PET-OMat-S (machine-learned potential) run on YSc2Pt6Pd3 in C2/m finished: V/N = 17 Å³/atom